Q: What does HSE06 hybrid DFT give for the complex formed by a Si-on-C antisite defect and a F atom occupying a C lattice site in 4H-silicon carbide (4H polytype, charge 0, spin 1/2, on the quasi-cubic site of C and the quasi-cubic site of C, about C1 symmetry, nucleus: Si with 4 Si at 2.17 to 2.21 Å, part of the defect, 3.51 Å from the atom with the most spin) (remark: the isotropic part lacks core polarization)?
A: The principal ²⁹Si hyperfine value (smallest in size) is -10.4 MHz, the principal ²⁹Si hyperfine value (middle in size) is -10.8 MHz and the principal ²⁹Si hyperfine value (largest in size) is -16.7 MHz.